Simulation summary

Formula; Space group; System; Theory; Result
CoFeNbSi; F-43m; -3% uniaxial deformation along [110]; DFT (PBE); "density of states within about 0.2 eV of the Fermi level 0.293 states/eV per atom; mean Fermi velocity 2.670 10⁵ m/s; spin polarisation near the Fermi level 89.12 %; largest spin moment on one atom 1.048 μB"
Ta2As3; C2/m; -; rSCAN; calculated band gap 0.0 eV
SnGe; P2/c; -; LDA+SOC; "density of states within about 0.2 eV of the Fermi level 0.413 states/eV per atom; mean Fermi velocity 10.60 10⁵ m/s"
β-CoSO4; -; -; PBE+U; calculated gap between filled and empty bands at the mesh's k-points, which can be wider than the band gap (0 if under 0.1 eV) 3.01 eV